hafnium pyrophosphate (P-1) / DFT-r2SCAN / avg. Bader charge (Hf): 2.87 e / avg. Bader charge (P): 3.91 e / avg. Bader charge (O): -1.53 e
VCrB3 (Cmcm) / DFT-r2SCAN / avg. Bader charge (V): 1.09 e / avg. Bader charge (Cr): 1.11 e / avg. Bader charge (B): -0.74 e
BiCu2O3 (C2/m) / r²SCAN+U / avg. Bader charge (Bi): 1.91 e / avg. Bader charge (Cu): 0.81 e / avg. Bader charge (O): -1.18 e
Ba3Si23 (Pm-3n) / DFT-r2SCAN / avg. Bader charge (Ba): 1.28 e / avg. Bader charge (Si): -0.17 e
Ag2Au4In3 (C2/m) / DFT-r2SCAN / avg. Bader charge (Ag): 0.07 e / avg. Bader charge (Au): -0.60 e / avg. Bader charge (In): 0.75 e
In2Ga4Sn3 (C2/m) / DFT-r2SCAN / avg. Bader charge (In): 0.18 e / avg. Bader charge (Ga): -0.10 e / avg. Bader charge (Sn): 0.01 e
TaRh2Cu (P4/mmm) / DFT-r2SCAN / avg. Bader charge (Ta): 1.52 e / avg. Bader charge (Rh): -0.75 e / avg. Bader charge (Cu): -0.03 e
V6Cr5Si (Immm) / DFT-r2SCAN / avg. Bader charge (V): 0.54 e / avg. Bader charge (Cr): -0.39 e / avg. Bader charge (Si): -1.31 e
Hf6RuIn2 (P-62m) / DFT-r2SCAN / avg. Bader charge (Hf): 0.92 e / avg. Bader charge (Ru): -2.54 e / avg. Bader charge (In): -1.48 e
NH4SCN (P21/c) / r²SCAN+rVV10 / avg. Bader charge (C): 0.54 e / avg. Bader charge (H): 0.49 e / avg. Bader charge (N): -1.31 e / avg. Bader charge (S): 0.12 e
Au5GaAl (Imma) / DFT-r2SCAN / avg. Bader charge (Au): -0.55 e / avg. Bader charge (Ga): 0.65 e / avg. Bader charge (Al): 2.11 e
Y6PdZn (I4/mmm) / DFT-r2SCAN / avg. Bader charge (Y): 0.64 e / avg. Bader charge (Pd): -2.19 e / avg. Bader charge (Zn): -1.68 e
LiPbVCl6 (P312) / r²SCAN+U / avg. Bader charge (Li): 0.91 e / avg. Bader charge (Pb): 1.39 e / avg. Bader charge (V): 1.80 e / avg. Bader charge (Cl): -0.68 e
LaRhPtSb2 (P4/nmm) / DFT-r2SCAN / avg. Bader charge (La): 1.63 e / avg. Bader charge (Rh): -0.71 e / avg. Bader charge (Pt): -1.26 e / avg. Bader charge (Sb): 0.17 e
La6FeIn2 (I4/mmm) / DFT-r2SCAN / avg. Bader charge (La): 0.84 e / avg. Bader charge (Fe): -1.37 e / avg. Bader charge (In): -1.82 e
MgGa3 (Pmm2) / DFT-r2SCAN / avg. Bader charge (Mg): 1.55 e / avg. Bader charge (Ga): -0.52 e